- Ga₃AlP₃As (Pmm2): GFN1-xTB (tight binding) volume 22.4 Å³/atom
- Cr2AlC (R3m): MACE-MPA-0 (machine-learned potential) volume 11.1 Å³/atom
- Be2HgZnTeSe3 (Cm), -0.8% biaxial strain in the (001) plane: DFT (PBEsol) volume 22.2 Å³/atom
- PbH4 (C2/c): rev-vdW-DF2 volume 15.8 Å³/atom
- Zr3Rh2PdAlIn2 (Amm2), -2% biaxial strain in the (001) plane: DFT (PBEsol) volume 17.7 Å³/atom
- Na₂InGaSe₄ (Amm2): hybrid DFT (HSE06) volume 28.7 Å³/atom
- Pd4In3 (R-3), +1.5% uniaxial strain along [1-100]: DFT (PBEsol) volume 16.8 Å³/atom
- Hf₄TiAl₃ (Fmmm), (001) in-plane biaxial strain of +1.5%: CHGNet 0.3.0 (machine-learned potential) volume 19.4 Å³/atom